Calculated properties

1. L12 Al3Ti, point defect Zn(Al), 1/24 substitution: BLYP (remark: doubtful: it includes the strain energy of another functional's geometry) energy of substitution -0.04 eV
2. Al2Ga6Se5S3 (P3m1), point defect Te(S) (site 2 of 3), 1/9 substitution: r2SCAN+D3(BJ) energy of substitution 0.83 eV